Computed values

| Crystal | Space group | Case | Method | Remark | Result |
|---|---|---|---|---|---|
| GaAl4As5 | I-4m2 | +2% uniaxial strain along [110], other dimensions held | r²SCAN | - | hole mass (harmonic mean over directions) 0.243 m_e; energy relative to the unstrained cell 3.251 meV/atom; uniaxial stress, positive in tension 2.306 GPa |
| KSrBi | P4/nmm | - | AM05 | doubtful | hole mass (harmonic mean over directions) 1.211 m_e |